Calculated properties

compound  symmetry  system  method  remark  result
Mo6RuCu  Pm-3  -  HISS  -  average DOS within approximately ±0.2 eV of the Fermi level 0.736 states/eV per atom
Ag<sub>2</sub>AuHf  I4/mmm  -  MS-B86bl  -  average DOS within approximately ±0.2 eV of the Fermi level 0.508 states/eV per atom; mean Fermi velocity ⟨v<sub>F</sub>⟩ 4.740 10⁵ m/s
GaRu<sub>3</sub>  Fm-3m  constrained to the Fe<sub>3</sub>Ga lattice  r2SCAN meta-GGA  -  average DOS within approximately ±0.2 eV of the Fermi level 1.105 states/eV per atom; mean Fermi velocity ⟨v<sub>F</sub>⟩ 2.193 10⁵ m/s
Hg<sub>3</sub>K<sub>6</sub>O  C2/m  at a pressure of 2 GPa  HSE06 hybrid DFT  -  average DOS within approximately ±0.2 eV of the Fermi level 0.432 states/eV per atom
SnLa  Cmcm  -  GGA-PBEsol  -  average DOS within approximately ±0.2 eV of the Fermi level 0.828 states/eV per atom; mean Fermi velocity ⟨v<sub>F</sub>⟩ 3.244 10⁵ m/s; direction-averaged Drude plasma frequency 2.871 eV; direction-averaged ρλ 22.15 10⁻¹⁶ Ω m²
GaRh<sub>2</sub>Ge  Fm-3m  constrained to the Co<sub>2</sub>GaGe lattice  revTPSS  -  average DOS within approximately ±0.2 eV of the Fermi level 0.804 states/eV per atom; mean Fermi velocity ⟨v<sub>F</sub>⟩ 2.968 10⁵ m/s
MoPt3  P4/mmm  -  optB88-vdW  -  average DOS within approximately ±0.2 eV of the Fermi level 0.840 states/eV per atom; mean Fermi velocity ⟨v<sub>F</sub>⟩ 4.953 10⁵ m/s
Ag<sub>2</sub>YLa  P4/mmm  -  HSE06 hybrid DFT  -  average DOS within approximately ±0.2 eV of the Fermi level 0.620 states/eV per atom; mean Fermi velocity ⟨v<sub>F</sub>⟩ 5.518 10⁵ m/s
Al<sub>5</sub>Ga<sub>2</sub>Ag  Fmmm  -  DFT-LDA  -  average DOS within approximately ±0.2 eV of the Fermi level 0.327 states/eV per atom
ZnGaHf  Imma  constrained to the HfGaAl lattice  HISS  -  average DOS within approximately ±0.2 eV of the Fermi level 0.401 states/eV per atom
InRu<sub>2</sub>Hf  P4/mmm  -  mBEEF  -  average DOS within approximately ±0.2 eV of the Fermi level 0.507 states/eV per atom; mean Fermi velocity ⟨v<sub>F</sub>⟩ 4.616 10⁵ m/s
PtLaAl  P4/nmm  -  MS-PBEl  -  average DOS within approximately ±0.2 eV of the Fermi level 0.584 states/eV per atom
Sn<sub>5</sub>Ge<sub>4</sub>Si  Imm2  -  r2SCAN meta-GGA  -  average DOS within approximately ±0.2 eV of the Fermi level 0.047 states/eV per atom
SnAuPd  I4mm  -  HSE06 hybrid DFT  -  average DOS within approximately ±0.2 eV of the Fermi level 0.302 states/eV per atom; Hill shear modulus 16.68 GPa; Young's modulus (Voigt–Reuss–Hill average) 47.86 GPa; stiffness matrix element C11 124.0 GPa; stiffness matrix element C12 114.7 GPa; stiffness matrix element C13 113.5 GPa
NiCuHf  I4mm  -  AM05  -  average DOS within approximately ±0.2 eV of the Fermi level 0.394 states/eV per atom; mean Fermi velocity ⟨v<sub>F</sub>⟩ 4.844 10⁵ m/s
Y<sub>4</sub>P<sub>3</sub>Se  I4/mmm  -  GGA-PBEsol  -  average DOS within approximately ±0.2 eV of the Fermi level 0.208 states/eV per atom; Hill shear modulus 62.89 GPa; Young's modulus (Voigt–Reuss–Hill average) 153.8 GPa; stiffness matrix element C11 227.9 GPa; stiffness matrix element C12 24.88 GPa; stiffness matrix element C13 25.23 GPa
In<sub>3</sub>Gd<sub>2</sub>La  P4/mmm  -  DFT-LDA  -  average DOS within approximately ±0.2 eV of the Fermi level 0.887 states/eV per atom; DOS spin polarization near E<sub>F</sub> -10.22 %; largest local spin magnetic moment μ<sub>spin</sub> 7.066 μB
Nb<sub>2</sub>Ta<sub>2</sub>GeSi  P4mm  -  r2SCAN-L  -  average DOS within approximately ±0.2 eV of the Fermi level 0.492 states/eV per atom
ZnPd<sub>2</sub>Ca<sub>2</sub>  Immm  -  r2SCAN meta-GGA  -  average DOS within approximately ±0.2 eV of the Fermi level 0.375 states/eV per atom; direction-averaged Drude plasma frequency 5.192 eV; direction-averaged ρλ 13.96 10⁻¹⁶ Ω m²
PbSn<sub>3</sub>Si<sub>2</sub>  Imm2  (100) plane strained biaxially by +3.6%  PBEsol+D3  -  average DOS within approximately ±0.2 eV of the Fermi level 0.171 states/eV per atom
half-Heusler InLiGe  -  -  OFR2  -  average DOS within approximately ±0.2 eV of the Fermi level 0.013 states/eV per atom
LaNiGe2Si  I4mm  -  r2SCAN+rVV10  -  average DOS within approximately ±0.2 eV of the Fermi level 0.229 states/eV per atom; direction-averaged Drude plasma frequency 4.705 eV; Drude ħω_p (ab-plane component) 5.438 eV; c-axis Drude plasma frequency 2.695 eV; direction-averaged ρλ 19.56 10⁻¹⁶ Ω m²; in-plane ρ<sub>0</sub> × λ (⊥ c) 15.14 10⁻¹⁶ Ω m²
AlCuNi  Imm2  constrained to the PtCuAl lattice  HSE06 hybrid DFT  -  average DOS within approximately ±0.2 eV of the Fermi level 0.331 states/eV per atom; mean Fermi velocity ⟨v<sub>F</sub>⟩ 8.719 10⁵ m/s
Pt<sub>4</sub>VMnMo<sub>2</sub>  Cmmm  -  r2SCAN+rVV10  doubtful  average DOS within approximately ±0.2 eV of the Fermi level 0.634 states/eV per atom; DOS spin polarization near E<sub>F</sub> -3.55 %; largest local spin magnetic moment μ<sub>spin</sub> 3.642 μB